{"formula": "reaction Rh(CH2CHCHCH2)(Cp)* → Rh(Cp)* + CH2CHCHCH2* on Rh(211) precovered with 7.3 CO per nm²", "case": "periodic surface cell of 1.78 square nanometres", "xc": "harmonic transition-state theory on optB88-vdW//rev-vdW-DF2", "remark": "the same calculation in rev-vdW-DF2 missed its lab check on clean surfaces' barriers; the saddle has no imaginary mode on a rigid slab; a lower path may have been missed; may be too fast, as any rise to the separated fragments isn't counted", "decadic logarithm of the forward rate coefficient in s⁻¹ at 200 °C": 10.4, "decadic logarithm of the forward rate coefficient in s⁻¹ at 300 °C": 10.7, "decadic logarithm of the forward rate coefficient in s⁻¹ at 400 °C": 10.9, "log10 γ (reaction probability per gas-phase collision with the surface, no blocking by the layer, 300 °C)": 0.0}
{"formula": "CH₃C(C)CH* dissociation into CH₃CCH* and C* on the Al/Ru-terminated RuAl(110) surface", "xc": "harmonic transition-state theory on rev-vdW-DF2", "remark": "this method missed its lab check on barriers", "decadic logarithm of the forward rate coefficient in s⁻¹ at 200 °C": 4.4, "decadic logarithm of the forward rate coefficient in s⁻¹ at 300 °C": 5.9, "decadic logarithm of the forward rate coefficient in s⁻¹ at 400 °C": 7.0, "lg(k_rev/s⁻¹) at 300 °C, site-normalised, unit coverages": -0.2}
{"formula": "AlH₃Cl(ads) → AlH₃(ads) + Cl(ads) on Al/Cu-terminated η2-CuAl(001) in the b < c < a axis setting", "xc": "harmonic transition-state theory on RPBE//rev-vdW-DF2", "remark": "an earlier saddle may be higher", "decadic logarithm of the forward rate coefficient in s⁻¹ at 200 °C": 7.9, "decadic logarithm of the forward rate coefficient in s⁻¹ at 300 °C": 8.8, "decadic logarithm of the forward rate coefficient in s⁻¹ at 400 °C": 9.3, "lg(k_rev/s⁻¹) at 300 °C, site-normalised, unit coverages": 9.6}
{"formula": "W(110): C₂H₆* → 2 CH₃*", "xc": "harmonic transition-state theory on RPBE//rev-vdW-DF2", "remark": "only an estimate, as no saddle converged; the reactant is unbound in this method, so this means little", "decadic logarithm of the forward rate coefficient in s⁻¹ at 200 °C": -0.3, "decadic logarithm of the forward rate coefficient in s⁻¹ at 300 °C": 2.0, "decadic logarithm of the forward rate coefficient in s⁻¹ at 400 °C": 3.7}
{"formula": "the reaction Al(EtCp)I2* → AlI2* + (EtCp)* on Al-terminated Ni2Al3(10-11)", "xc": "harmonic transition-state theory on r²SCAN+rVV10//rev-vdW-DF2", "remark": "the same calculation in rev-vdW-DF2 missed its lab check on barriers; an adsorbate's ring lies on the surface, and has nearly left its metal", "decadic logarithm of the forward rate coefficient in s⁻¹ at 200 °C": 8.1, "decadic logarithm of the forward rate coefficient in s⁻¹ at 300 °C": 8.9, "decadic logarithm of the forward rate coefficient in s⁻¹ at 400 °C": 9.4}
{"formula": "reaction Ru(cymene)(chd)* → Ru(cyclo[CH2CHCHCHCHCH])(cymene)* + H* on Ru(0001) precovered with 7.5 O per nm²", "case": "1.59 nm² cell, chd: 1,3-cyclohexadiene, cymene: p-cymene", "xc": "harmonic transition-state theory on r²SCAN+rVV10//rev-vdW-DF2", "remark": "the same calculation in rev-vdW-DF2 missed its lab check on clean surfaces' barriers; includes a transfer of charge that depends on the cell, and is probably overstated; may be too fast, as any rise to the separated fragments isn't counted", "decadic logarithm of the forward rate coefficient in s⁻¹ at 200 °C": 9.3, "decadic logarithm of the forward rate coefficient in s⁻¹ at 300 °C": 9.9, "decadic logarithm of the forward rate coefficient in s⁻¹ at 400 °C": 10.3}
{"formula": "reaction Pt(CH3)3(Cp)* → Pt(CH3)2(Cp)* + CH3* on Si-terminated PtSi(011) (axes b < a < c) precovered with 3.8 CH3 per nm²", "case": "periodic surface cell of 1.58 square nanometres", "xc": "harmonic transition-state theory on rev-vdW-DF2", "remark": "this method missed its lab check on clean surfaces' barriers; the saddle is mainly another motion than the bond's breaking; may be too fast, as any rise to the separated fragments isn't counted", "decadic logarithm of the forward rate coefficient in s⁻¹ at 200 °C": 4.7, "decadic logarithm of the forward rate coefficient in s⁻¹ at 300 °C": 6.2, "decadic logarithm of the forward rate coefficient in s⁻¹ at 400 °C": 7.2, "log10 γ (reaction probability per gas-phase collision with the surface, no blocking by the layer, 300 °C)": -0.5}
{"formula": "reaction HfH(cyclo[CCHCHCHCH])(NH)* → HfH(cyclo[CCHCHCHCH])* + NH* on Hf/N-terminated HfN(100)", "xc": "harmonic transition-state theory on rev-vdW-DF2", "remark": "this method missed its lab check on barriers", "decadic logarithm of the forward rate coefficient in s⁻¹ at 200 °C": -11.9, "decadic logarithm of the forward rate coefficient in s⁻¹ at 300 °C": -7.6, "decadic logarithm of the forward rate coefficient in s⁻¹ at 400 °C": -4.6, "lg(k_rev/s⁻¹) at 300 °C, site-normalised, unit coverages": 9.8}